HSE06 gives substitutional chlorine on the selenium site in Bi₄(P₂Se₆)₃ (#2) (2i Wyckoff site with reduced coordinates (0.17, 0.78, 0.3)) a transition level above valence band (+1/-1) of 1.53 eV and a transition level below conduction band (+1/-1) of 0.52 eV. r2SCAN+rVV10 gives the neutral germanium vacancy in GeSbTe₃ (#148) (Ge-rich) a unrelaxed formation energy of 2.50 eV and a change of net moment of 0.0 μB. r2SCAN+rVV10 gives Ho₂Te₅ (#63) a layer spacing in the crystal of 21.59 Å and a shortest contact between layers of 4.29 Å. r2SCAN gives a Pd₅InAs(112) slab (#123) (top layer 2 Pd, then PdInAs) an outer atoms move out from slab middle (Pd) of -0.10 Å. r2SCAN with HSE06 band edges predicts that substitutional carbon on the oxygen site in Sr₃GeO₅ (#130) (16g site at (0.08, 0.66, 0.4), under growth conditions most favorable to the defect) has a formation energy with Fermi level at valence band top (charge +4) of -4.14 eV, a formation energy with Fermi level at valence band top (charge +3) of -2.08 eV, a formation energy with Fermi level at valence band top (charge +2) of -0.72 eV, a formation energy with Fermi level at valence band top (charge +1) of 1.18 eV, a formation energy with Fermi level at valence band top (charge -1) of 6.77 eV and a formation energy with Fermi level at valence band top (charge -2) of 10.10 eV. r2SCAN gives a self-trapped electron in CuGa3As2Se2 (P-4m2) (remark: no self-trapped carrier was found) a trapping energy of 0.00 eV. r2SCAN with HSE06 band edges predicts that a platinum antisite on the tin site in Ca₂PtSnO₆ (#14) has a zero phonon line (hole capture at charge -1) of 2.37 eV, a relaxation energy (hole capture at charge -1) of 0.35 eV, a mean phonon energy (hole capture at charge -1) of 55 meV, a lower bound on the Huang Rhys factor (hole capture at charge -1) of 6.4, a classical barrier to nonradiative capture (hole capture at charge -1) of 2.87 eV and an emission peak if radiative (hole capture at charge -1) of 2.01 eV. r2SCAN with HSE06 band edges predicts that substitutional aluminum on the zinc site in Ba₃ZnON₂ (#123) (in the growth regime where the defect forms most readily) has a formation energy with Fermi level in mid gap of 1.35 eV. r2SCAN with HSE06 band edges predicts that the nitrogen vacancy in Zr₂N₂Se (#194) (remark: further charges may be stable) has a transition level above valence band (+3/+2) of 0.17 eV, a transition level below conduction band (+3/+2) of 0.99 eV, a transition level above valence band (+2/+1) of 0.46 eV, a transition level below conduction band (+2/+1) of 0.69 eV, a transition level above valence band (+1/0) of 1.14 eV and a transition level below conduction band (+1/0) of 0.01 eV. HSE06 predicts that a ZnSeO₄·H₂O(111) slab (#15) (top layer H, then H, O, O and O, from the bulk band edges) has an electron affinity of 3.84 eV. r2SCAN+rVV10 gives the (001) surface of CrPS4 (C2/m) (ending in 2 S over S) an outer atoms move out from slab middle (S) of 0.02 Å. HSE06 gives the (010) surface of gamma-Ca2SiO4 (Pnma) (ending in half a plane of Ca over O, from the bulk band edges) an electron affinity of 0.40 eV. r2SCAN+rVV10 gives a KAgSe(100) slab (#129) (top layer half a plane of KAgSe, then KAgSe, from the bulk band edges) an electron affinity of 3.20 eV. HSE06 gives interstitial boron diffusion in α-quartz silica (#154) (charge state -1) (remark: The r2SCAN search in the smaller supercell gave a path whose top lies 0.4 eV above this path's highest saddle in that same cell) a migration barrier (in all three dimensions) of 2.53 eV. r2SCAN+rVV10 with HSE06 band edges gives substitutional gallium on the germanium site in germanium disulfide (GeS₂) (#137) (remark: further charges may be stable) a transition level above valence band (0/-1) of 0.80 eV and a transition level below conduction band (0/-1) of 1.46 eV. r2SCAN with HSE06 band edges predicts that Li on Sr's site in SrGa2O4 (P21/c) (site 4e at 0.46 0.74 0.15, in the growth that favours it most) has a formation energy with Fermi level in mid gap of 1.53 eV. r2SCAN predicts that Ba as a dilute alloying solute in D8m pentatungsten trisilicide (remark: it replaces W) has a heat of solution at saturation of 7.00 eV and a change of volume of 15.5 Å³ per solute atom. r2SCAN gives the (101) surface of Sc4AsS3 (I4/mmm) (ending in ScS over ScS and ScAs) a work function of 2.57 eV. DD-RSH-CAM gives interstitial hydrogen in BaIn₂Se₄ (#70) a transition level above valence band (+1/-1) of 2.17 eV and a transition level below conduction band (+1/-1) of 1.04 eV. HSE06 gives N on Te's site in AgAlTeSe (I212121) a transition level above valence band (0/-1) of 0.10 eV and a transition level below conduction band (0/-1) of 1.97 eV. HSE06 predicts that substitutional boron on the silicon site next to the nitrogen vacancy in beta-silicon nitride has a metastable transition level above valence band (+2/+1) of 1.58 eV, a metastable transition level below conduction band (+2/+1) of 4.20 eV, a metastable transition level above valence band (+1/0) of 0.74 eV, a metastable transition level below conduction band (+1/0) of 5.04 eV, a metastable transition level above valence band (0/-1) of 4.84 eV and a metastable transition level below conduction band (0/-1) of 0.93 eV. r2SCAN+rVV10 gives a random alloy of Ag0.25Cu0.75InSe2 (I-42d) a mean nearest neighbour distances (Ag–Se) of 2.61 Å and a mean nearest neighbour distances (Cu–Se) of 2.41 Å. r2SCAN predicts that a substitutional silver dopant next to interstitial hydrogen in diamond cubic silicon (#227) has a transition level above valence band (+1/0) of 0.08 eV and a transition level above valence band (0/-1) of 0.53 eV. r2SCAN+rVV10 with HSE06 band edges predicts that the sulfur vacancy in LaSbS₂Br₂ (#14) (Wyckoff position 4e at (0.16, 0.07, 0.81)) (remark: further charges may be stable) has a zero phonon line (electron capture at charge +1) of 1.62 eV, a relaxation energy (electron capture at charge +1) of 0.75 eV, a mean phonon energy (electron capture at charge +1) of 13 meV, a lower bound on the Huang Rhys factor (electron capture at charge +1) of 58.5, a classical barrier to nonradiative capture (electron capture at charge +1) of 0.26 eV and an emission peak if radiative (electron capture at charge +1) of 0.87 eV.